Compound & Space group & System & Theory & Result \\
\hline
KTP-type KSnO(AsO4) & - & - & a learned potential, on slabs that it relaxed and DFT didn't & area-weighted surface energy of the Wulff shape (MLIP-relaxed slabs, no DFT relaxation) 1.05 J/m^2; fractional contribution of the dominant facet family to the Wulff surface area, using MLFF-relaxed rather than DFT-relaxed slabs 44 %; Wulff shape flatness (MLIP-relaxed slabs, no DFT relaxation) 1.11; elongation of the equilibrium crystal shape from slabs relaxed with a machine-learned potential rather than DFT 1.01; Wulff particle sphericity Ψ (surface slabs relaxed by a machine-learning force field, not DFT) 0.909 \\
Li2FeI4 & Pnma & - & a learned potential, on slabs that it relaxed and DFT didn't & area-weighted surface energy of the Wulff shape (MLIP-relaxed slabs, no DFT relaxation) 0.18 J/m^2; fractional contribution of the dominant facet family to the Wulff surface area, using MLFF-relaxed rather than DFT-relaxed slabs 42 %; Wulff shape flatness (MLIP-relaxed slabs, no DFT relaxation) 1.28; elongation of the equilibrium crystal shape from slabs relaxed with a machine-learned potential rather than DFT 1.02; Wulff particle sphericity Ψ (surface slabs relaxed by a machine-learning force field, not DFT) 0.91 \\
HfTa2C3 & P-3m1 & - & a learned potential, on slabs that it relaxed and DFT didn't & area-weighted surface energy of the Wulff shape (MLIP-relaxed slabs, no DFT relaxation) 2.11 J/m^2; fractional contribution of the dominant facet family to the Wulff surface area, using MLFF-relaxed rather than DFT-relaxed slabs 100 %; Wulff shape flatness (MLIP-relaxed slabs, no DFT relaxation) 1.001; elongation of the equilibrium crystal shape from slabs relaxed with a machine-learned potential rather than DFT 1; Wulff particle sphericity Ψ (surface slabs relaxed by a machine-learning force field, not DFT) 0.81 \\
AlS & P6_3/mmc & face: (2 1 3) & a learned potential, on slabs that it relaxed and DFT didn't & area-weighted surface energy of the Wulff shape (MLIP-relaxed slabs, no DFT relaxation) 0.27 J/m^2; fractional contribution of the dominant facet family to the Wulff surface area, using MLFF-relaxed rather than DFT-relaxed slabs 80 %; Wulff shape flatness (MLIP-relaxed slabs, no DFT relaxation) 7.38; elongation of the equilibrium crystal shape from slabs relaxed with a machine-learned potential rather than DFT 1; Wulff particle sphericity Ψ (surface slabs relaxed by a machine-learning force field, not DFT) 0.52; relative area of the {213} form in the equilibrium morphology (slabs optimised with a machine-learning force field, not by DFT) 13 % \\